Computed values

When hexagonal CaH2 (P63/mmc before relaxation) is calculated with SevenNet-l3i5 (machine-learned potential), the E_f is -0.5 eV per atom. In the lab, CaH2 (Pnma) shows a formation enthalpy of -186.2 kJ/mol (298 K).
When ZnCu3O4 (space group Pm-3n, #223) is calculated with BEEF-vdW (remark: doubtful: it includes the strain energy of another functional's geometry), the E_f is -0.7 eV per atom.
We ran RPA@PBEsol on CrVTiN3 (space group P3m1, #156) (remark: not the ground state; doubtful: it includes the strain energy of another functional's geometry) and found that its E_f is -1.1 eV per atom.
We ran DFT-PBEsol on La2Co2CSi2 (space group C2/m, #12) and found that its E_f is -0.6 eV per atom.
We ran DFT (LDA) on W3GaC2 (space group P63/mmc, #194) (remark: doubtful: it includes the strain energy of another functional's geometry) and found that its E_f is 0.1 eV per atom.
We ran DFT (LDA) on Ti2Ru2CoCuAl2 (space group P-4m2, #115) and found that its E_f is -0.6 eV per atom.
We ran DFT-PBEsol on Co12Cu3Pd (space group P-6m2, #187) and found that its E_f is 0.1 eV per atom.
We ran DFT (LDA) on Cu2HgSiSe4 (space group I-42m, #121) and found that its E_f is -0.3 eV per atom.
When NbWMoSe6 (space group Cm, #8) is calculated with optB86b-vdW (remark: doubtful: it includes the strain energy of another functional's geometry), the E_f is -0.7 eV per atom.
We ran SevenNet-l3i5 (machine-learned potential) on Cd4MnPd5 (space group P4/mmm, #123) (remark: not the ground state) and found that its E_f is -0.4 eV per atom.
When C8H7BrO2Ru (space group P-1, #2) is calculated with optB88-vdW (remark: doubtful: it includes the strain energy of another functional's geometry), the E_f is -0.2 eV per atom.
When Sc3PtCu2 (space group P4/mmm, #123) is calculated with MACE-MPA-0 (machine-learned potential), the E_f is -0.6 eV per atom.
We ran DFT-r2SCAN on Mo2WN (space group P63/mmc) (remark: doubtful: it includes the strain energy of another functional's geometry) and found that its E_f is 0.0 eV per atom.
We ran DFT-PBEsol on Ti3Co2PtSi3 (space group Cm, #8) and found that its E_f is -0.5 eV per atom.
We ran r2SCAN+rVV10 on C12H8AuN5O3 (space group C2) (remark: doubtful: it includes the strain energy of another functional's geometry) and found that its E_f is 0.0 eV per atom.
When TaWCo4 (space group P-3m1) is calculated with DFT-PBEsol, the E_f is -0.2 eV per atom.